Computed values

compound & space group & case & method & remark & result & lab value \\
\hline
In$_2$SiS$_3$ & P$\bar{1}$ & two-dimensional structure, 3-layer-thick film & rVV10 & doubtful: the k-points may have missed a band edge, or a crossing of bands & calculated energy gap 1.78 eV & - \\
CaPdAl2Ge & Fmm2 & - & DFT (r2SCAN) & - & unit-cell parameter a 5.750 Å; b-axis lattice constant 5.757 Å; cell length c 11.46 Å; mass per unit volume 4.782 g/cm³; mean NN distance 2.634 Å; Ge–neighbour distance averaged over the 5 closest atoms 2.638 Å & - \\
WMoCrC$_3$ & P3m1 & neutral vacant molybdenum site (VMo), vs. pure elements, 24 atoms/cell & DFT (r2SCAN) & - & E$_f$ 5.76 eV & - \\
(110)-oriented hollandite-type manganese dioxide surface & - & 13.7 Å thin film & hybrid DFT (HSE06) & not the ground state & calculated energy gap 1.65 eV & bulk MnO2 (α, I4/m): band gap = 1.3 eV \\
IrNi4 & I4/m & (110) surface, 11.9 Å film & DFT (LDA) & - & calculated energy gap 0.00 eV & - \\
InGa$_5$P$_4$As$_2$ & C222 & sulfur on the arsenic site (SAs), 1 in every 4 substituted & DFT-PBEsol & - & calculated largest energy gap near the Fermi level 0.778 eV; calculated energy separation between the highest filled and lowest empty states 0.000 eV & - \\
Fe5B2 & Cmmm & - & SevenNet-0 (machine-learned potential) & - & lowest zone-center optical phonon frequency (negative if imaginary) 127.9 1/cm & - \\
Ir3RhCo4Al8 & P4/mmm & - & PBEsol+DMFT & - & calculated energy gap 0.00 eV & - \\
(110)-oriented Fe$_4$Rh$_5$Zn surface & P4/mmm & 4.2 Å thin film & hybrid DFT (HSE06) & - & calculated energy gap 0.00 eV & - \\
Pd$_6$AgBi & P4/mmm & neutral native silver interstitial ($\mathrm{Ag_{i}}$), vs. pure elements, 32 atoms/cell & DFT (r2SCAN) & - & E$_f$ 3.67 eV & - \\
Hf$_2$Zr$_2$VS$_{10}$ & C2/m & neutral native sulfur interstitial ($\mathrm{S_{i}}$), simulation box of 30 atoms & HSEsol & - & net spin magnetic moment per cell 2 μ_B; largest on-site spin moment 1.633 μ_B & - \\
MnRhTe & - & film, in (110) orientation,, thickness t ≈ 11 Å (ordered-cell indices) & DFT (r2SCAN) & - & mean density of states in a window of roughly ±0.2 eV centred on E$_F$ 0.452 states/eV per atom; spin polarisation in the vicinity of the Fermi level 65.40 %; largest on-site spin moment 4.212 μ_B & - \\